CoFCl, neutral cobalt-site vacancy (V_{Co}) in a sheet, 36 atoms/cell by DFT-r2SCAN (remark: doubtful: it relaxed to a cell whose proportions differ from the given one's by over 8%) => electron affinity (EA) 6.8 eV
monoclinic Sr₂ScBiO₆ in #14, (010) surface, 8.7 Å slab by r2SCAN+D3(BJ)-ATM => electron affinity (EA) 4.7 eV